the (101̄0) Sn₄Pb₂S₃Se₃ surface (P3̄m1) (3.6 Å thin film) was studied in DFT (PBEsol), where its computed band gap equals 0.62 eV.